First-principles data

Task: estimate the LAK result for Co4Al3GaGe4 (space group I4mm).
Answer: density of states within about 0.4 eV of the Fermi energy 0.355 states/eV per atom, spin polarization near E<sub>F</sub> 4.35 % and largest local spin magnetic moment μ<sub>spin</sub> 0.750 Bohr magnetons